{"compound": "orthorhombic Hf0.5Zr0.5O2(100) on amorphous SiO2", "system": "O atom (bonded to 2 Zr at 2.03 to 2.09 Å and 1 Hf at 2.23 Å; 2.2 Å from the defect's centre; 2.8 Å into the orthorhombic Hf0.5Zr0.5O2 from the interface) at an O vacancy (charge +2; 1.8 Å into the orthorhombic Hf0.5Zr0.5O2 from the interface) in a stack", "method": "PBEsol ΔSCF on HSE06 geometries", "remark": "atoms' shifts narrowly missed their lab check; one small model of the interface; the alloy is an ordered stand-in", "O 1s BE shift vs. the same atom without the defect [eV]": 0.85, "O 1s chemical shift due to initial-state effects, relative to the same atom in the defect-free system [eV]": 0.82, "contribution of final-state screening to the oxygen 1s XPS shift compared with the same atom without the defect [eV]": 0.03}
{"compound": "amorphous Al2O3 on the (001) surface of bixbyite In2O3", "system": "O atom (bonded to 4 In at 2.15 to 2.22 Å; 4.2 Å from the defect's centre; 2.7 Å into the bixbyite In2O3 from the interface) at an O vacancy with added 2 F (charge 0; 0.8 Å into the amorphous Al2O3 from the interface) in a stack", "method": "r²SCAN ΔSCF on HSE06 geometries", "remark": "atoms' shifts narrowly missed their lab check; one small model of the interface; includes a wider rearrangement of the stack", "O 1s BE shift vs. the same atom without the defect [eV]": 0.42}
{"compound": "zinc-blende boron nitride", "system": "interstitial H atom complexed with O on the N site, charge 0, atom: O with 3 B at 1.55 Å, part of the defect", "method": "r²SCAN ΔSCF", "remark": "such values missed their lab check", "O 1s core-level binding energy shift relative to substitutional O on the N site in charge state +1 [eV]": -1.56, "initial-state contribution to the O 1s core-level shift relative to substitutional O on the N site in charge state +1 [eV]": -1.91, "final-state contribution to the O 1s core-level shift relative to O on the N site in charge state +1 [eV]": 0.35}
{"compound": "amorphous 3:1:2 indium-gallium-zinc oxide", "system": "O atom (neighbours Ga at 1.83 Å (which has 4 O), Ga at 2.02 Å (4 O), Zn at 2.12 Å (4 O), In at 2.14 Å (5 O); 1.69 Å from the defect) at an O vacancy (charge +2; the missing O was bonded to 1 In, 1 Ga and 2 Zn; nearest metals Ga at 1.9 Å, In at 2.4 Å, Zn at 2.4 Å, Zn at 2.9 Å and Zn at 3.0 Å)", "method": "r²SCAN ΔSCF", "remark": "not checked against measurements; a learned potential made the glass; includes a lasting rearrangement of the glass; without the cell's charged background, about 0.2 eV higher per unit of positive charge", "O 1s binding energy relative to the average for oxygen in the defect-free film [eV]": 0.83}
{"compound": "amorphous 2:2:1 indium-gallium-zinc oxide", "system": "O atom (of a hydroxyl; neighbours Ga at 1.92 Å (which has 5 O), In at 2.29 Å (6 O), In at 2.43 Å (5 O); H at 1.004 Å; 1.0 Å from the defect) at interstitial H (charge -1; as a hydroxyl; nearest metals Ga at 2.4 Å, Zn at 2.6 Å, Zn at 2.6 Å, In at 2.8 Å and Ga at 2.9 Å)", "method": "HSE06 ΔSCF on r²SCAN geometries", "remark": "a learned potential made the glass; it may ionize in a larger cell; metals trap two of the electrons, and in HSE06 such forms are almost never as stable as charge +1; without the cell's charged background, about 0.2 eV higher per unit of positive charge", "O 1s binding energy relative to the average for oxygen in the defect-free film [eV]": 1.27}
{"compound": "amorphous 10:1:1 indium-gallium-zinc oxide", "system": "O atom (of those within 4 Å) whose 1s level changes most at an O vacancy (charge +2)", "method": "r²SCAN ΔSCF", "remark": "not checked against measurements; a learned potential made the glass; without the cell's charged background, about 0.2 eV higher per unit of positive charge; some sites aren't minima in HSE06; some sites include a lasting rearrangement of the glass", "mean O 1s binding energy of 16 sites minus that of all O atoms in the defect-free film [eV]": 0.42, "O 1s core-level shift (CLS) from the mean O 1s BE of the defect-free film, minimum across 16 sites [eV]": -0.28, "Eb(O 1s, highest of 16 sites) − Eb(O 1s, defect-free film mean) [eV]": 1.12, "mean O 1s binding-energy shift of the 3 sites coordinated by 3 In and 1 Zn, referenced to the mean for O in the defect-free film [eV]": 0.43, "mean O 1s core-level binding-energy shift over the 6 sites bonded to 4 In (relative to the O mean in the defect-free film) [eV]": 0.29}
{"compound": "(001) silicon with HfO2 over an interlayer of SiO2", "system": "O atom (bonded to 1 Si at 1.61 Å and 2 Hf at 2.11 to 2.26 Å; 0.4 Å into the amorphous SiO2 from the SiO2/HfO2 interface nearest the channel's lower face) in a stack", "method": "r²SCAN ΔSCF on HSE06 geometries", "remark": "atoms' shifts narrowly missed their lab check; one small model of the interface", "O 1s XPS chemical shift referenced to the mean line in the interior of the amorphous SiO2 above the channel [eV]": -0.39}
{"compound": "bilayer of a-HfO2 on top of a-Al2O3", "system": "O atom (bonded to 1 Al at 1.80 Å and 2 Hf at 2.00 to 2.28 Å; 4.4 Å from the defect's centre; 1.4 Å into the amorphous HfO2 from the interface) at an O vacancy (charge +2; 1.0 Å into the amorphous Al2O3 from the interface) in a stack", "method": "PBEsol ΔSCF on HSE06 geometries", "remark": "atoms' shifts narrowly missed their lab check; one small model of the interface; includes a wider rearrangement of the stack", "O 1s binding energy shift relative to the average inside the defect-free amorphous HfO2 [eV]": 0.44, "oxygen 1s chemical shift excluding final-state screening, referred to the average photoemission line inside the amorphous HfO2 film without the defect [eV]": 0.16, "ΔBE(O 1s), final-state component, w.r.t. avg. BE inside defect-free a-HfO2 [eV]": 0.28}
{"compound": "non-crystalline Ga2O3", "system": "O atom (of a hydroxyl; neighbours Ga at 1.89 Å (which has 4 O), Ga at 1.94 Å (5 O); H at 0.998 Å; 1.0 Å from the defect) at an O vacancy holding two H (charge +2; as one H on metal and a hydroxyl; the missing O was bonded to 3 Ga; nearest metals Ga at 1.8 Å, Ga at 1.9 Å, Ga at 2.2 Å, Ga at 2.8 Å and Ga at 2.9 Å)", "method": "r²SCAN ΔSCF", "remark": "a learned potential made the glass; without the cell's charged background, about 0.2 eV higher per unit of positive charge", "O 1s binding energy relative to the average for oxygen in the defect-free film [eV]": 1.12}
{"compound": "atomistic model 2 of a layer of SiO2 on top of Si3N4", "system": "O atom (bonded to 2 Si at 1.67 to 1.68 Å with an angle of 114°; 2.5 Å from the defect's centre; 2.0 Å into the amorphous Si3N4 from the interface) at a Si dangling bond (backed by three N) (charge -1; 2.5 Å into the amorphous Si3N4 from the interface) in a stack", "method": "r²SCAN ΔSCF on HSE06 geometries", "remark": "atoms' shifts narrowly missed their lab check; one small model of the interface; includes this model's interface dipole", "O 1s binding energy shift relative to the average inside the defect-free amorphous SiO2 [eV]": -2.00}
{"compound": "amorphous In-Zn oxide (In:Zn = 1:3)", "system": "O atom (of a hydroxyl; neighbours Zn at 1.98 Å (which has 4 O), Zn at 2.09 Å (4 O), Zn at 2.13 Å (5 O); H at 1.026 Å; 1.03 Å from the defect) at interstitial H (charge +1; as a hydroxyl; nearest metals Zn at 2.3 Å, Zn at 2.3 Å, Zn at 2.5 Å, Zn at 2.5 Å and In at 2.6 Å)", "method": "LAK ΔSCF on r²SCAN geometries", "remark": "a learned potential made the glass; without the cell's charged background, about 0.2 eV higher per unit of positive charge", "O 1s binding energy relative to the average for oxygen in the defect-free film [eV]": 1.12}
{"compound": "clean monoclinic ZrO2(-111) surface", "system": "O atom (bonded to C; one of 3 alike) of intact adsorbed Mo(CO)6, 0.75 nm⁻² coverage", "method": "PBEsol ΔSCF on r²SCAN+rVV10 geometries", "remark": "not checked against measurements", "core-level O 1s binding-energy shift (relative to O bonded to C in gaseous hexacarbonylmolybdenum) [eV]": -1.66}
{"compound": "amorphous 1:1:4 indium-gallium-zinc oxide", "system": "O atom (neighbours Ga at 1.86 Å (which has 4 O), Zn at 1.97 Å (4 O), In at 2.06 Å (5 O)), quenched sample no. 1, free of defects", "method": "r²SCAN ΔSCF", "remark": "not checked against measurements; a learned potential made the glass", "O 1s binding energy relative to the average for oxygen in the defect-free film [eV]": 0.04}
{"compound": "Ir(111) with one fcc-bound O atom per four top-layer Ir atoms (2×2 periodicity)", "system": "O atom (in CHO; bonded to C, and to Ir of the surface) of reacted HCHO (split into CHO (on Ir and O) and H (on Ir)), 0.98 nm⁻² coverage", "method": "r²SCAN ΔSCF on r²SCAN+rVV10 geometries", "remark": "not checked against measurements; other products may be lower", "ΔBE(O 1s) vs. O bonded to C in HCHO(g) (adsorbate-free surface work function Φ added) [eV]": -2.30, "O 1s BE shift, initial-state part (adsorbate-free surface WF added, reference: O bonded to C in gas-phase HCHO) [eV]": 1.57, "O 1s final-state shift (screening part only) vs. C-bonded O in HCHO(g), after adding the adsorbate-free surface work function [eV]": -3.87}
{"compound": "fluorinated MgO(111), with 13.1 bridging F per nm²", "system": "O atom (bonded to O and 3 Mg of the surface) of adsorbed atomic O, 1.09 nm⁻² coverage", "method": "PBEsol ΔSCF on r²SCAN+rVV10 geometries", "remark": "not checked against measurements; a bond of the surface opens", "shift in O 1s core ionisation energy relative to oxygen attached to 2 H in H2O gas [eV]": -1.23}
{"compound": "In-Zn-O in the amorphous phase (In:Zn at. ratio 1:1)", "system": "O atom (neighbours Zn at 1.94 Å (which has 4 O), In at 2.05 Å (5 O), Zn at 2.16 Å (4 O), In at 2.23 Å (6 O); 2.89 Å from the defect) at an O vacancy holding one H (charge +1; as H on metal; the missing O was bonded to 1 In and 3 Zn; nearest metals Zn at 1.9 Å, Zn at 2.0 Å, Zn at 2.2 Å, In at 2.4 Å and Zn at 3.0 Å)", "method": "LAK ΔSCF on r²SCAN geometries", "remark": "not checked against measurements; a learned potential made the glass; without the cell's charged background, about 0.2 eV higher per unit of positive charge", "O 1s binding energy relative to the average for oxygen in the defect-free film [eV]": -0.22}
{"compound": "ordered Hf0.5Zr0.5O2", "space_group": "Pc, #7", "system": "O vacancy defect, polar orthorhombic phase, Hf and Zr in alternate (001) planes, charge -2, on the O site with 2 Hf at 2.13 to 2.25 Å and 2 Zr at 2.13 to 2.26 Å, atom: O with 1 Hf at 2.08 Å and 2 Zr at 2.11 to 2.23 Å, 4.2 Å from the defect", "method": "PBEsol ΔSCF on r²SCAN geometries", "remark": "such values missed their lab check", "O 1s BE shift referenced to the same crystallographic site in the pristine host [eV]": -0.63, "ΔEB(O 1s) relative to the perfect-crystal O site average [eV]": -0.85}
{"compound": "a-InGaZnO4 cooled at a rate of 3 × 10¹² K/s", "system": "O atom (of a hydroxyl; neighbours Ga at 1.97 Å (which has 5 O), In at 2.14 Å (5 O); H at 0.987 Å; 0.99 Å from the defect) at an O vacancy holding two H (charge +2; as one H on metal and a hydroxyl; the missing O was bonded to 3 In and 1 Zn; nearest metals In at 2.1 Å, In at 2.1 Å, In at 2.6 Å, Zn at 2.7 Å and Ga at 3.2 Å)", "method": "HSE06 ΔSCF on r²SCAN geometries", "remark": "a learned potential made the glass; without the cell's charged background, about 0.2 eV higher per unit of positive charge", "O 1s binding energy relative to the average for oxygen in the defect-free film [eV]": 1.17}
{"compound": "carbon", "space_group": "Fd-3m, #227", "system": "substitutional O atom complexed with a substitutional Ge atom, charge -2, atom: O with 1 C at 1.26 Å and 1 Ge at 1.70 Å, part of the defect", "method": "r²SCAN ΔSCF", "remark": "such values missed their lab check", "O 1s core-level binding energy shift relative to interstitial O in charge state 0 [eV]": -4.13, "initial-state component of the O 1s XPS chemical shift, referenced to the oxygen interstitial in the 0 charge state [eV]": -3.57, "final-state component of the O 1s CLS (vs. O_i with q = 0) [eV]": -0.56}
{"compound": "amorphous 1:2:1 indium-gallium-zinc oxide", "system": "O atom (neighbours Ga at 1.85 Å (which has 4 O), Ga at 1.85 Å (4 O), Ga at 2.04 Å (6 O); 2.68 Å from the defect) at an O vacancy (charge +2; the missing O was bonded to 2 In and 1 Ga; nearest metals In at 2.4 Å, Ga at 2.6 Å, Ga at 2.8 Å, In at 3.0 Å and Ga at 3.2 Å)", "method": "HSE06 ΔSCF on r²SCAN geometries", "remark": "not checked against measurements; a learned potential made the glass; without the cell's charged background, about 0.2 eV higher per unit of positive charge", "O 1s binding energy relative to the average for oxygen in the defect-free film [eV]": 0.64}
{"compound": "amorphous 1:3:2 indium-gallium-zinc oxide", "system": "O atom (neighbours Ga at 1.87 Å (which has 4 O), In at 2.08 Å (5 O), In at 2.48 Å (6 O)), quenched sample no. 1, free of defects", "method": "r²SCAN ΔSCF", "remark": "not checked against measurements; a learned potential made the glass", "O 1s binding energy relative to the average for oxygen in the defect-free film [eV]": -0.76}
{"compound": "ZrSiO4", "space_group": "I41/amd", "system": "F on O's site, charge +1, atom: O with 1 Si at 1.59 Å and 2 Zr at 2.19 to 2.27 Å, 2.4 Å from the defect", "method": "PBEsol ΔSCF on r²SCAN geometries", "remark": "such values missed their lab check", "O 1s core-level shift relative to the perfect crystal [eV]": 0.77}
{"compound": "diamond cubic Si", "space_group": "Fd-3m", "system": "Sb on Si's site next to interstitial O, charge +1, atom: O with 2 Si at 1.60 to 1.62 Å, part of the defect", "method": "r²SCAN ΔSCF", "remark": "such values missed their lab check; one k-point can split like atoms by about 0.3 eV", "O 1s core-level binding energy shift relative to interstitial O in charge state 0 [eV]": 0.44, "initial-state component of the O 1s XPS chemical shift, referenced to the oxygen interstitial in the 0 charge state [eV]": 0.44, "final-state component of the O 1s CLS (vs. O_i with q = 0) [eV]": 0.00}
{"compound": "hydroxylated α-Al2O3(0001), with 15.3 bridging OH per nm²", "system": "O atom (in C8H8O2Ru; bonded to C; one of 2 alike) of the adsorbed product of the step Ru(chd)(CO)3 → Ru(chd)(CO)2* + CO (chd = 1,3-cyclohexadiene), coverage 0.73 per nm²", "method": "HSE06 ΔSCF on r²SCAN+rVV10 geometries", "remark": "not checked against measurements; the product may have lower forms", "core-level O 1s binding-energy shift (relative to O bonded to C in gaseous Ru(chd)(CO)3) [eV]": -1.84}
{"compound": "clean NiSi(010) surface (indexed in Pnma with b as the shortest axis)", "system": "O atom (bonded to H and C, and to Ni of the surface) of intact adsorbed CF3COOH, 0.89 nm⁻² coverage", "method": "r²SCAN ΔSCF on r²SCAN+rVV10 geometries", "remark": "not checked against measurements; the thin slab distorts; the surface is metastable, as it has a lower form; at best metastable, as a reacted form is lower", "oxygen 1s binding energy plus the work function of the adsorbate-free surface, relative to the 1s binding energy of oxygen bonded to hydrogen and carbon in CF3COOH vapor [eV]": -3.47, "initial-state part of the O 1s shift (relative to O bonded to H and C in gaseous CF3COOH, after adding the adsorbate-free surface's work function) [eV]": -0.44, "final-state (screening) part of the O 1s shift (relative to O bonded to H and C in gaseous CF3COOH, after adding the adsorbate-free surface's work function) [eV]": -3.03}
{"compound": "bare NiAl(110)", "system": "O atom (bonded to H and C, and to Al of the surface) of intact adsorbed CF3COOH, coverage 1.08 per nm²", "method": "RPBE ΔSCF on r²SCAN+rVV10 geometries", "remark": "not checked against measurements", "oxygen 1s binding energy plus the work function of the adsorbate-free surface, relative to the 1s binding energy of oxygen bonded to hydrogen and carbon in CF3COOH vapor [eV]": -3.65}
{"compound": "dried amorphous SiO2, with strained, exposed Si and 1.4 free OH per nm²", "system": "O atom (in C2H3O2; bonded to C, and to Si of the surface) of reacted acetic acid (split into C2H3O2 (on Si) and H (on O)), coverage 0.69 per nm²", "method": "HSE06 ΔSCF on r²SCAN+rVV10 geometries", "remark": "not checked against measurements; one small patch, and a learned potential made the glass; the surface is metastable, as it has a lower form; other products may be lower", "chemical shift ΔEb of the oxygen 1s binding energy relative to oxygen bonded to carbon in AcOH vapour [eV]": 0.99}
{"compound": "bare RuAl(110) surface", "system": "O atom (bonded to C, and to 2 Al and Ru of the surface) of intact adsorbed acetone, 1.00 nm⁻² coverage", "method": "r²SCAN ΔSCF on r²SCAN+rVV10 geometries", "remark": "not checked against measurements", "core-level O 1s binding-energy shift (relative to O bonded to C in gaseous acetone, after adding the adsorbate-free surface's work function) [eV]": -1.29, "initial-state part of the O 1s shift (relative to O bonded to C in gaseous acetone, after adding the adsorbate-free surface's work function) [eV]": 2.59, "final-state (screening) part of the O 1s shift (relative to O bonded to C in gaseous acetone, after adding the adsorbate-free surface's work function) [eV]": -3.88}
{"compound": "amorphous 5:1:6 indium-gallium-zinc oxide", "system": "O atom (neighbours Ga at 1.87 Å (which has 4 O), Zn at 2.01 Å (4 O), In at 2.09 Å (5 O); 2.37 Å from the defect) at an O vacancy (charge +2; the missing O was bonded to 2 In and 1 Zn; nearest metals Zn at 2.1 Å, In at 2.4 Å, In at 2.4 Å, Zn at 3.0 Å and In at 3.3 Å)", "method": "LAK ΔSCF on r²SCAN geometries", "remark": "not checked against measurements; a learned potential made the glass; includes a lasting rearrangement of the glass; without the cell's charged background, about 0.2 eV higher per unit of positive charge", "O 1s binding energy relative to the average for oxygen in the defect-free film [eV]": 0.53}
{"compound": "(001)-oriented monoclinic HfO2 on amorphous SiO2", "system": "O atom (bonded to 1 Si at 1.59 Å and 1 Hf at 1.99 Å with an angle of 130°; bonded to the added Hf; 1.9 Å into the amorphous SiO2 from the interface) at interstitial Hf (charge +4; 1.4 Å into the amorphous SiO2 from the interface) in a stack", "method": "PBEsol ΔSCF on HSE06 geometries", "remark": "atoms' shifts narrowly missed their lab check; one small model of the interface; includes a wider rearrangement of the stack; atoms move off their sites; includes this model's interface dipole", "shift in the oxygen 1s binding energy from its average in the interior of the monoclinic HfO2 in the structure without the defect [eV]": 1.81, "initial-state term of ΔEB(O 1s) relative to the mean EB inside defect-free monoclinic HfO2 [eV]": 1.10, "final-state contribution to the O 1s core-level shift relative to the average line inside defect-free monoclinic HfO2 [eV]": 0.71}
{"compound": "orthorhombic Hf0.5Zr0.5O2(100) on amorphous Al2O3", "system": "O atom (bonded to 2 Al at 1.77 to 1.94 Å, 1 Zr at 2.13 Å and 1 Hf at 2.33 Å; 0.1 Å into the amorphous Al2O3 from the interface) in a stack", "method": "PBEsol ΔSCF on HSE06 geometries", "remark": "atoms' shifts narrowly missed their lab check; one small model of the interface; the alloy is an ordered stand-in; includes this model's interface dipole", "O 1s BE shift (vs. mean line inside orthorhombic Hf0.5Zr0.5O2) [eV]": 0.27, "initial-state part of the O 1s shift (relative to the mean line inside the orthorhombic Hf0.5Zr0.5O2) [eV]": -0.33, "final-state (screening) part of the O 1s shift (relative to the mean line inside the orthorhombic Hf0.5Zr0.5O2) [eV]": 0.60}
{"compound": "4H-SiC with SiO2 films on its polar faces", "system": "O atom (bonded to 1 C at 1.45 Å and 1 Si at 1.68 Å with an angle of 120°; 4.1 Å from the defect's centre; 0.5 Å into the amorphous SiO2 from the interface at the C face (000-1) of 4H-SiC) at an O vacancy (charge -1; spin moment 1 μB; 1.7 Å into the amorphous SiO2 from the interface at the C face (000-1) of 4H-SiC) in a stack", "method": "PBEsol ΔSCF on HSE06 geometries", "remark": "atoms' shifts narrowly missed their lab check; one small model of the interface; the mean of any spin-split line", "O 1s BE shift vs. the same atom without the defect [eV]": -0.26}